According to r2SCAN+rVV10, BiI2SbSe2 [P2_1/m] has an energy of formation of -0.43 eV/atom.
According to HSE06, BaGe2S5 [Fd-3m] has a calculated band gap of 3.36 eV.
At the r2SCAN level, CuScSe3Sr [Cmcm] shows a density-of-states mass of the electrons of 0.86 mₑ, an electron mass in the lightest direction of 0.43 mₑ, an electron mass in the heaviest direction of 1.43 mₑ, an electrons' distance to the next band at their edge of 0.37 eV, a density-of-states mass of the holes of 0.76 mₑ and a hole mass in the lightest direction of 0.31 mₑ.
According to r2SCAN, BF6Lu [Pnma] has a volume of 12.9 Å³/atom.